1. HfCp(NMe2)3 adsorbed on Ru(0001), with a quarter layer of O in hcp hollows (2×2), coverage 0.99 × 10¹⁴ cm⁻², molecular state: r2SCAN+rVV10 (remark: not checked against measurements) adsorbate binding energy E_b (more negative = stronger binding) -2.33 eV
2. gas-phase dissociation Mg(NMe2)⁺ → Mg + NMe2⁺: ωB97M-V//ωB97X-D3(BJ) (remark: not checked against measurements; unsure, as CCSD(T) disagrees; a ground state's spin is unsure; the ion is taken intact, though it has a lower isomer) dissociation energy D_0 3.01 eV